Calculated properties

With r2SCAN meta-GGA, we obtain for neutral V(Ni) (4-fold site) in PtNi₅Se₈ (I4̄m2, no. 119) (28-site supercell, all Δμ = 0 relative to the elemental phases) a formation energy of 0.74 eV.